Calculated properties

[DFT (r2SCAN)] CaSc2Hf2N5 [C2/m], (31-2)-oriented surface: surface energy per unit area = 1.34 J/m²
[DFT (r2SCAN)] Ba5SrMg2Si4O16 [C2/m], (010)-oriented surface: surface energy per unit area = 0.85 J/m²
[DFT (r2SCAN)] BaSnAs2 [I4/mcm], (112)-oriented surface: surface energy per unit area = 0.55 J/m²
[DFT (r2SCAN)] TiFe5Si2 [P4/mmm], (112) surface: surface energy per unit area = 2.31 J/m²